DFT results

* AgCdScSe3 (Cm): GGA-PBEsol G_H 8.50 GPa, VRH Young's modulus 24.21 GPa, isotropic Poisson ratio (VRH) 0.425, polycrystalline longitudinal elastic wave velocity v_l 3.560 km s⁻¹, v_t (polycrystal) 1.288 km s⁻¹